Q: What does DFT-PBEsol give for an aluminum atom occupying a germanium lattice site in GeSi₁₁ (R3) (site fraction 1/4)?
A: The theoretical largest energy gap near the Fermi level is 0.235 eV and the theoretical energy separation between the highest filled and lowest empty states is 0.000 eV.